Computed values

compound; space group; case; method; remark; computed VBM–CBM gap [eV]; measured
Lu3InGaN5; Imm2; -; hybrid DFT (HSE06); -; 2.35; -
FeBaAsO6; P312; -; evGW0@r2SCAN; not the ground state; 2.91; -
Ba2SiGeO6; P21; -; evGW@r2SCAN; -; 7.17; -
ordered CdS0.2Te0.8; R3m; -1.6% uniaxial strain along [1-100]; MN12-SX; -; 0.98; -
NaGeP; R3m; -; hybrid DFT (HSE06); -; 1.16; -
BiYO4; C2/c; on the lattice of LaBiO4; hybrid DFT (HSE06); -; 1.97; -
ferroelectric LiNbO3; R3c; at 12 GPa; revPBE0; -; 6.01; LiNbO3 (R3c) at ambient pressure: band gap 4.0 eV (approximate)
Ti3ZnB4; Pmmm; -; hybrid DFT (HSE06); -; 0.00; -